Computed values

compound; space group; method; reflectance at 450 nm [%]; reflectance at 550 nm [%]; reflectance at 633 nm [%]; reflectance at 650 nm [%]
Zn7Ir2Ba3; I4/mmm; r2SCAN; 31; 32; 31; 31
GaY4N3; P63/mmc; r2SCAN; 29; 29; 35; 36
ZrSc3As4; Cmmm; r2SCAN; 42; 42; 38; 38
GaZnCa; P63/mmc; r2SCAN; 46; 64; 69; 69
PdMg11Sr; C2/m; r2SCAN; 77; 78; 78; 78
MgAg; Pnma; r2SCAN; 72; 67; 80; 82
SnZn3Pt4Ba2; P-4m2; r2SCAN; 44; 60; 63; 63
Ir3Ti2Hf; P4/mmm; r2SCAN; 51; 56; 54; 53
AuCuNi2N; P4/mmm; r2SCAN; 34; 52; 47; 46
Hf6RhAl2; P-62m; r2SCAN; 50; 51; 50; 50
Zn4La; Cmcm; r2SCAN; 58; 56; 58; 58
niobium trisulfide; P21/m; r2SCAN+rVV10; 27; 38; 41; 42
Ir12Sc2Si7; P-6; r2SCAN; 50; 53; 53; 54
CaLa3Rh; Pm-3m; r2SCAN; 50; 52; 55; 56
V6SiSb; Pm-3; r2SCAN; 58; 59; 63; 63
Ga3ZnAg4Ca2; P-4m2; r2SCAN; 72; 78; 82; 83
YZn2In2; I4/mmm; r2SCAN; 61; 59; 58; 57
Ruddlesden-Popper CoSr2O4; -; r2SCAN+U; 26; 38; 27; 24
Zn5Ag5Sr2; Pmmm; r2SCAN; 66; 75; 77; 78
Ga8Pd2Ir; C2/m; r2SCAN; 55; 58; 61; 62
Pt2Y3Ge3; Cmcm; r2SCAN; 45; 45; 49; 49
Nb6SbTe; Pm-3; r2SCAN; 57; 61; 60; 59
Ag5YLa2; I4/mmm; r2SCAN; 46; 55; 61; 61
Ac2HgO2; I4/mmm; r2SCAN+rVV10; 19; 13; 29; 45